DFT results

Task: estimate the HSE06 result for the Mg<sub>2</sub>Y(0 0 1) surface (space group I4<sub>1</sub>/amd, No. 141) (20.6 Å film).
Answer: density of states within about 0.2 eV of the Fermi level 0.814 states/eV per atom

Task: estimate the r2SCAN+rVV10 result for a Bi<sub>S</sub> center in V<sub>2</sub>CS<sub>2</sub> (space group R-3m, No. 166) (1 in 14).
Answer: substitution energy 1.14 eV